First-principles data

When a (001) slab of monoclinic Au₅Ag₂In₃ (space group C2/c) (10.3 Å thick film) is calculated with SOGGA, the density of states within about 0.2 eV of the Fermi level is 0.315 states/eV per atom.